Computed values

Formula; Space group; System; Theory; Remark; E_form [eV]
Al6As3InP4; R3m, rhombohedral; neutral hydrogen in an interstitial position (H_i), 42-atom simulation cell, with respect to the elemental phases; N12; doubtful: it includes the strain energy of another functional's geometry; 1.79
AsGa3P2; C222, orthorhombic; neutral gallium-on-phosphorus antisite defect (Ga_P) (site 3 of 3), 24-atom simulation cell, with respect to the elemental phases; SCAN+rVV10; doubtful: it includes the strain energy of another functional's geometry; 2.14
MgSc2TaN4; P2/m; neutral N vacancy (next to 2 Mg, 3 Sc and 1 Ta), 32-atom cell, from the pure elements; optB86b-vdW; doubtful: it includes the strain energy of another functional's geometry; 3.98
CdHgTe4Zn2; Pmm2, orthorhombic; neutral zinc-on-cadmium antisite defect (Zn_Cd), 32-atom simulation cell, with respect to the elemental phases; PET-MAD-S 1.6 (machine-learned potential); -; 0.00
WMo3Se7Te; Pm; neutral Se vacancy (site 7 of 7), 24-atom cell, from the pure elements; LDA; doubtful: it includes the strain energy of another functional's geometry; 3.28
Ba2NH (barium nitride hydride); R3m, rhombohedral; neutral barium monovacancy (V_Ba) (site 1 of 2), 28-atom simulation cell, with respect to the elemental phases; HSE06; doubtful: it includes the strain energy of another functional's geometry; 3.67
P3S4Sc8; C2/m, monoclinic; neutral phosphorus monovacancy (V_P) (site 2 of 2), 30-atom simulation cell, with respect to the elemental phases; r²SCAN; -; 3.75
InLa4Zn2; R-3m, rhombohedral; neutral oxygen in an interstitial position (O_i), 28-atom simulation cell, with respect to the elemental phases; SevenNet-l3i5 (machine-learned potential); -; -5.25
HfO6PbSc2; R3, rhombohedral; neutral oxygen monovacancy (V_O) (site 2 of 2), 40-atom simulation cell, with respect to the elemental phases; TM; doubtful: it includes the strain energy of another functional's geometry; 6.21
Ga2In3N6Sc; P3m1, trigonal; neutral scandium-on-gallium antisite defect (Sc_Ga) (site 1 of 2), 36-atom simulation cell, with respect to the elemental phases; PBEsol; -; -2.63
AuAg12Sn3; Amm2; neutral Ag vacancy (site 6 of 7), 32-atom cell, from the pure elements; HSE06; doubtful: it includes the strain energy of another functional's geometry; 0.70
Ga2Hf6Ru; P-62m, hexagonal; neutral hafnium monovacancy (V_Hf) (14-fold site), 27-atom simulation cell, with respect to the elemental phases; HSE06; doubtful: it includes the strain energy of another functional's geometry; 2.71
Al4AsN2P; P3m1, trigonal; neutral lithium in an interstitial position (Li_i), 32-atom simulation cell, with respect to the elemental phases; rev-vdW-DF2; doubtful: it includes the strain energy of another functional's geometry; 0.70
Al2N8Sn3Zn3; P-4, tetragonal; neutral aluminum monovacancy (V_Al) (site 2 of 2), 32-atom simulation cell, with respect to the elemental phases; HSE06; doubtful: it includes the strain energy of another functional's geometry; 8.81
Sb6S2Se2Te5; P-1; neutral Se-on-Sb antisite (next to 1 S), 30-atom cell, from the pure elements; BEEF-vdW; doubtful: it includes the strain energy of another functional's geometry; 0.99
ordered Cs0.5Rb0.5S; Imm2, orthorhombic; neutral cesium monovacancy (V_Cs), 32-atom simulation cell, with respect to the elemental phases; PBEsol; -; 2.76
SrGa4O7; Pmn21; neutral O vacancy (site 4 of 4), 48-atom cell, from the pure elements; PBEsol; -; 4.23
Ga5InMg6; C2/m, monoclinic; neutral magnesium monovacancy (V_Mg) (next to 6 Ga, 2 In and 4 Mg), 24-atom simulation cell, with respect to the elemental phases; PBEsol; -; 0.68
Rh2PdZn9; P4/mmm; neutral Zn vacancy (site 4 of 4), 48-atom cell, from the pure elements; PBEsol; -; 1.00
AlAu3Ca2Zn4; P-4m2, tetragonal; neutral zinc monovacancy (V_Zn) (site 3 of 3), 30-atom simulation cell, with respect to the elemental phases; r²SCAN; -; 0.76
KBaTa2O6; Fm-3m; neutral N interstitial, 30-atom cell, from the pure elements; HSE06; doubtful: it includes the strain energy of another functional's geometry; 3.14
BaPdSr3; Pm-3m, cubic; neutral oxygen in an interstitial position (O_i), 35-atom simulation cell, with respect to the elemental phases; MACE-MPA-0 (machine-learned potential); -; -4.86
Al7As4P3; P1, triclinic; neutral aluminum monovacancy (V_Al) (site 6 of 7), 28-atom simulation cell, with respect to the elemental phases; SevenNet-0 (machine-learned potential); -; 2.79
Y4Ir7Ge6; Im-3m; neutral Ir-on-Y antisite, 34-atom cell, from the pure elements; PET-OMat-S (machine-learned potential); -; 4.34
Hf2Pd9Zr; P4/mmm, tetragonal; neutral hafnium monovacancy (V_Hf), 24-atom simulation cell, with respect to the elemental phases; HSE06; doubtful: it includes the strain energy of another functional's geometry; 3.90
AlAsGa4P4; I-4m2, tetragonal; neutral gallium self-interstitial (Ga_i), 50-atom simulation cell, with respect to the elemental phases; HSE06; doubtful: it includes the strain energy of another functional's geometry; 4.07
SnGeSi14; R3m; neutral Si vacancy (site 7 of 14), 48-atom cell, from the pure elements; r²SCAN; doubtful; 3.81
Sb3SrZn3; R-3, rhombohedral; neutral zinc self-interstitial (Zn_i), 28-atom simulation cell, with respect to the elemental phases; PBEsol; -; -0.29
CoFe2Ni3Pt2; P4mm, tetragonal; neutral nickel-on-platinum antisite defect (Ni_Pt), 32-atom simulation cell, with respect to the elemental phases; PBEsol; -; 0.05
Al7CaNi5; Imm2, orthorhombic; neutral nickel monovacancy (V_Ni) (next to 6 Al and 4 Ni), 26-atom simulation cell, with respect to the elemental phases; HSE06; doubtful: it includes the strain energy of another functional's geometry; 2.05
Cu4Ge3SnSr2; P-4m2, tetragonal; neutral copper monovacancy (V_Cu) (site 2 of 3), 30-atom simulation cell, with respect to the elemental phases; r2SCAN+D3(BJ)-ATM; -; 1.04
Mn2FeGaC; P4/mmm; neutral Fe vacancy, 30-atom cell, from the pure elements; PBEsol; -; 1.36